First-principles data

Within r2SCAN+D3(BJ), a scandium dopant on a vanadium site (Sc_V) in TaWV2Se8 (Imm2) (1 out of 4) is found to have a cell parameter a of 3.408 Å, a cell parameter along the b axis of 24.94 Å, a lattice constant c of 5.908 Å, an avg. dopant–NN distance (6 neighbors) of 2.616 Å and a relative change in volume per atom of 1.044 %. A (10-11) slab of ilmenite-type ZnTiO3 (R-3) (film thickness 4.2 Å) was studied in HSE06, where its surface energy γ equals 0.73 J/m^2. ScPtAg (P4/nmm) was studied in TM, where its average DOS within approximately ±0.2 eV of the Fermi level equals 0.536 states/eV per atom. A (001) slab of ScGaO3 (C2/c) (film thickness 7.9 Å) was studied in r2SCAN, where its electron affinity χ equals 2.92 eV. Within PET-MAD-S 1.6 (machine-learned potential), Ti6C3N2 (C2/m) is found to have a formation energy per atom of -1.44 eV atom⁻¹. Within HISS, a neutral sulfur vacancy (V_S) (site 8 of 9) in a sheet of W2Mo3S9Se (periodic cell with 30 atoms) (remark: doubtful) is found to have an electron affinity χ of 4.55 eV. Within HSE06, a copper dopant on a zinc site (Cu_Zn) in orthorhombic ZnGeN2 (1 out of 8) (remark: doubtful: it includes the strain energy of another functional's geometry) is found to have a substitutional energy of 2.16 eV. An antimony dopant on a tungsten site (Sb_W) in D019 WIr3 (P63/mmc) (doped with 16.7% antimony) was studied in PBEsol, where its average DOS within approximately ±0.4 eV of the Fermi level equals 0.537 states/eV per atom. Within PBEsol, Pb3STe2 (C2/m) is found to have a bulk modulus B of 49 GPa. Within r2SCAN, a lithium dopant on a titanium site (Li_Ti) in Ti4Co7Ge6 (Im-3m) (1 out of 8) is found to have an average DOS within approximately ±0.4 eV of the Fermi level of 0.509 states/eV per atom. A sheet of MnPt3O8 (R-3m) (N = 2 layers) was studied in LDA (remark: not the ground state), where its cleavage energy E_cl equals 0.18 J/m^2. A neutral titanium-on-nickel antisite defect (Ti_Ni) in TiNiAl2 (P4/mmm) (32-atom cell, chemical potentials of the pure elements) was studied in HSE06 (remark: doubtful: it includes the strain energy of another functional's geometry), where its energy of formation equals 2.23 eV. Within PBEsol, the (100) surface of VCoNi2Si5 (Imm2) (3.8 Å film) is found to have a surface energy γ of 1.91 J/m^2. The (001) surface of Au3Ag2In2 (C2/m) (12.9 Å film) was studied in PBEsol, where its WF equals 4.80 eV. Within rev-vdW-DF2, Mg15Y (P-6m2) is found to have an average DOS within approximately ±0.4 eV of the Fermi level of 0.448 states/eV per atom. Within PBEsol, HfZrN2 (P-6m2) is found to have a c33 of 562.6 GPa, a c44 of 130.3 GPa, an isotropic Poisson ratio (VRH) of 0.248, a speed of sound (longitudinal, polycrystalline) of 6.814 km s⁻¹, an isotropic aggregate V_S of 3.945 km s⁻¹ and a Debye temperature from elastic constants of 576.2 K.